Calculated properties

| formula | space group | theory | heat of formation [eV/atom] |
|---|---|---|---|
| Ti14OsSb | Pm-3m | r²SCAN | -0.22 |